First-principles data

gaseous BrCl⁺, doublet, cation of: bromine monochloride by ωB97X-D3(BJ) => Br partial atomic charge (Hirshfeld) 0.62 e, Cl partial atomic charge (Hirshfeld) 0.38 e, Hirshfeld spin population on the Br atom 0.61, Hirshfeld spin population on the Cl atom 0.39
gaseous BrO2⁺, singlet, cation of: bromine dioxide by ωB97X-D3(BJ) => Br partial atomic charge (Hirshfeld) 0.99 e, partial charge per O atom (Hirshfeld) 0.01 e
gaseous BrF3, name: bromine trifluoride by ωB97X-D3(BJ) => Br partial atomic charge (Hirshfeld) 0.57 e, least positive Hirshfeld partial charge among the fluorine atoms -0.24 e, highest Hirshfeld charge on any F atom -0.09 e